First-principles data

r2SCAN on HSE06 geometries predicts that lithium replacing aluminum (LiAl) in w-AlN (charge 0, spin 1, about Cs symmetry, nucleus: Al with 4 N at 1.87 to 1.89 Å, 1.89 Å from the atom with the most spin) has a quadrupole coupling eQVzz/h of ²⁷Al of 3.64 MHz and a net spin on the atom (in its Voronoi cell) of -0.003 electrons. r2SCAN on HSE06 geometries gives nickel replacing aluminum (NiAl) in α-Al₂O₃ (charge -1, spin 1, about C3 symmetry, nucleus: Al with 6 O at 1.89 to 1.94 Å, 2.62 Å from the atom with the most spin) a quadrupole coupling eQVzz/h of ²⁷Al of 1.26 MHz and a net spin on the atom (in its Voronoi cell) of -0.002 electrons.